Calculated properties

| Formula | Space group | Theory | Remark | Energy of mixing from SnTe and SnSe in the Fm-3m structure [meV/atom] |
|---|---|---|---|---|
| Sn<sub>4</sub>TeSe<sub>3</sub> | Pm-3m | HSE06 | doubtful: it includes the strain energy of another functional's geometry | 6.261 |
| Sn<sub>4</sub>Te<sub>3</sub>Se | Pm-3m | PET-OMAD-S (machine-learned potential) | doubtful: the cell and its end members may not have kept one structure | 23.18 |